With r²SCAN, we obtain for an O vacancy near the interface of HfO2/SiO2 on Si(001) (0.1 Å into the amorphous HfO2 from interface 3, the second interface of SiO2 with HfO2, at a site bonded to 2 Hf + 1 Si) (remark: one site in one model; one charge is only metastable; the same calculation in HSE06 missed its lab check) a (+1/0) charge transition level above the Si VBM of -1.15 eV. Calculations on an O vacancy with added 2 H near the interface of SiO2 on Si(001) (model 2) (Si side of interface 1, d = 0.8 Å) with HISS (remark: one site in one model; one charge is only metastable; the same calculation in HSE06 missed its lab check) yield a (+2/0) charge transition level above the Si VBM of -0.45 eV, a (+1/0) charge transition level above the Si VBM of -1.31 eV, a (0/-1) charge transition level above the Si VBM of 3.45 eV, a (0/-2) charge transition level above the Si VBM of 2.46 eV and a (-1/-2) charge transition level above the Si VBM of 1.46 eV. With TASK, we obtain for a V_O–H complex near the Si(001)/HfO2 interface (a-HfO2, 1.1 Å from interface 1 = upper Si(001) surface in contact with HfO2) (remark: one site in one model; includes a wider rearrangement of the stack; its depth differs with its charge; the same calculation in HSE06 missed its lab check) a (+1/-1) charge transition level above the Si VBM of 0.93 eV.